According to r2SCAN, the Li-In pair (Li_Ga–In_Ga) in wurtzite gallium nitride in P63mc, no. 186 (charge -2, Cs symmetry, local vibrational mode: the highest of 9, mostly of atoms other than the defect's Li) (remark: may lie within the host's longitudinal optical band) has a fractional contribution to the kinetic energy of the mode from one nitrogen atom located 1.99 Å from the defect lithium of 0.54, a fractional contribution to the kinetic energy of the mode from one nitrogen atom located 2.02 Å from the defect lithium of 0.11, a mode kinetic energy fraction on N at 2.03 Å from the defect Li atom (higher value of 2 such neighbors) of 0.05 and a KE(N)/KE(mode) for N at 2.03 Å from defect Li (lower ratio of 2 such atoms) of 0.04.